PBEsol run on pyrochlore Cd2Ta2O7, biaxial ε_∥ = +3%, (001) plane (remark: doubtful) finished: strain energy = 19.29 meV per atom
SevenNet-l3i5+D3(BJ) (machine-learned potential) run on ordered Zr0.5Ti0.5I4 (No. 5), biaxial ε_∥ = -1.5%, (100) plane finished: strain energy = 1.823 meV per atom, mean biaxial stress (tension positive) = -0.543 GPa
PBE run on ordered Hf0.5Zr0.5O2 (No. 115), -0.8% uniaxial deformation along [110] finished: strain energy = 1.019 meV per atom, longitudinal stress in uniaxial tension (+) or compression (−) = -3.281 GPa
PBEsol run on MoSi2-type OsAl2, biaxial ε_∥ = -1.6%, (001) plane finished: strain energy = 8.883 meV per atom, mean biaxial stress (tension positive) = -6.578 GPa
PBEsol run on HfNbTi2O8 (No. 8), biaxial ε_∥ = -0.75%, (001) plane finished: strain energy = 1.790 meV per atom, mean biaxial stress (tension positive) = -2.602 GPa
rev-vdW-DF2 run on WCl6 (No. 229), biaxial ε_∥ = +1%, (001) plane finished: strain energy = 0.165 meV per atom, mean biaxial stress (tension positive) = 0.194 GPa
PBE run on 2H-InAs, biaxial ε_∥ = -4.5%, (0001) plane finished: strain energy = 43.28 meV per atom, mean biaxial stress (tension positive) = -5.521 GPa
MACE-MPA-0 (machine-learned potential) run on Li4Fe4As3Bi (P4mm), -2.4% uniaxial strain along [001], other dimensions held finished: strain energy = 2.848 meV per atom, longitudinal stress in uniaxial tension (+) or compression (−) = -2.518 GPa
PBE run on ordered Zr0.5Ti0.5Si2 (No. 22), biaxial ε_∥ = +2.4%, (001) plane (remark: doubtful) finished: strain energy = 14.52 meV per atom
PBEsol run on Ni4TiGeO8 (No. 216), under biaxial strain of +2.25% in the (111) plane, other dimensions fixed (remark: doubtful) finished: strain energy = 13.11 meV per atom
PBEsol run on pyrite-type MgTe2, biaxial ε_∥ = +3%, (111) plane finished: strain energy = 11.76 meV per atom, mean biaxial stress (tension positive) = 2.107 GPa
SevenNet-0 (machine-learned potential) run on BaHfNi4Al6 (No. 191), under biaxial strain of +2.4% in the (0001) plane, other dimensions fixed finished: strain energy = 13.49 meV per atom, mean biaxial stress (tension positive) = 5.122 GPa